B-doped a-Ti0.50Si0.50/Si contact (sample 1, dopant on Si site 1 in plane 4, with 4 Si neighbors) by r²SCAN (unrelaxed) => bulk-to-site segregation energy -0.7 eV, electron barrier height shift 0.640 eV
a Σ5(210) grain boundary in Cu with S for its roomy atom by DFT (r2SCAN) => E_seg per defect -1.26 eV, γ_GB -0.41 J/m^2, excess free volume 1.35 Å, resistance-area product 0.849 fΩ m²